Calculated properties

## Al2ClF5 (I4/mmm)
vdW-DF-cx results
remark: doubtful: it includes the strain energy of another functional's geometry
ΔH_mix relative to AlF₃ (Pm3̄m) and AlCl₃ (Pm3̄m): 84.46 meV atom⁻¹